compound, case, functional, remark, core-level C 1s binding-energy shift (relative to C bonded to 3 H and Si in gaseous SiMe3(OMe)) [eV], initial-state part of the C 1s shift (relative to C bonded to 3 H and Si in gaseous SiMe3(OMe)) [eV], final-state (screening) part of the C 1s shift (relative to C bonded to 3 H and Si in gaseous SiMe3(OMe)) [eV]
amorphous SiO2 with 4.1 OH per nm², "C atom (in C3H9OSi; bonded to 3 H and Si; one of 2 alike) of the adsorbed product of the step O-H* + SiMe3(OMe) → O-SiMe2(OMe)* + CH4, coverage 0.69 per nm²", r²SCAN ΔSCF on r²SCAN+rVV10 geometries, "not checked against measurements; one small patch, and a learned potential made the glass; the surface is metastable, as it has a lower form; the product may have lower forms", 0.12, 0.70, -0.58